AuNp(PO4)2 (P-1, No. 2), recoil-free γ-ray resonance absorption by neptunium-237; r2SCAN; isomer shift at Np nuclei (NpAl2 standard): -34 mm/s
BaPd12B6 (barium palladium boride) (R-3m, No. 166); r2SCAN; E_f: -0.29 eV per atom